Simulation summary

Calculations on Rb4Cu4Br7Cl4 (P4/mmm) (no spin) with r²SCAN+rVV10 yield an elastic shear modulus of 15.2 GPa and a Young's modulus E of 39.4 GPa. With HSE06, we obtain for pyrite-type SnO2 (Pa-3) a calculated direct gap Eg^dir of 2.79 eV, a mass per unit volume of 7.61 g cm⁻³ and a formation energy with respect to competing phases of 115 meV per atom. In experiments on SnO2 (cassiterite, P42/mnm), the density is 6.95 g/cm³ (single crystal). In experiments on SnO2 (rutile, P42/mnm), the band gap is 3.59 eV (direct forbidden). With r²SCAN, we obtain for intermetallic MgMn2Ni4Al (I41/amd) a heat of formation of -0.36 eV/atom. Calculations on Sn2OF5 (C2/m) with r²SCAN+rVV10 yield a mass per unit volume of 5.16 g cm⁻³, a formation energy with respect to competing phases of -18 meV per atom and a cohesive energy Ec of 4.31 eV/atom.